Calculated properties

L12 MnPt3 was studied in WC, where its DOS within ~0.2 eV of E_F equals 0.809 states/eV per atom, its mean carrier speed at the Fermi energy equals 4.090 10⁵ m/s, its spin polarization P close to the Fermi level equals 29.51 % and its largest local spin magnetic moment μ_spin equals 3.596 Bohr magnetons. Measurements on it find an ordered moment of 3.6 μB (Cu3Au type, for Mn, 77 K, atomically ordered). rutile MgF2 (space group P42/mnm) ((001)-plane biaxial strain: -3.6%) was studied in DFT (LDA), where its E(ε) − E(0) equals 18.80 meV/atom and its average in-plane stress (tensile positive) equals -8.190 GPa. AlBNP (space group P-6m2) (at 4 GPa) was studied in PBE+D3(BJ), where its lattice parameter a equals 3.143 Å, its lattice parameter c equals 6.239 Å, its theoretical density equals 2.575 g cm⁻³, its mean NN distance equals 1.814 Å, its shortest Al–neighbor distance in the first coordination shell equals 1.814 Å and its maximum distance from Al to its first-shell neighbors equals 1.814 Å. Within PET-OMat-S (machine-learned potential), Se2MoO9 (space group Cmmm) (remark: without LO-TO splitting) is found to have a highest phonon wavenumber at q = 0 (without LO–TO splitting) of 761 cm-1.